First-principles data

When GaIn₄As₄Sb (I-4m2) is calculated with r2SCAN meta-GGA, the volume is 28.6 Å³/atom. When Ta₂Ge (I4/mcm) is calculated with rMS-RPBEl, the volume is 16.6 Å³/atom. When Ir (I4/mmm) is calculated with rev-vdW-DF2, the density of states within about 0.2 eV of the Fermi level is 1.211 states/eV per atom and the mean Fermi velocity is 6.428 10⁵ m/s. When CoNb₄ (I4/m) is calculated with HSE06 hybrid DFT (remark: without LO-TO splitting), the top optical phonon is 261 cm-1.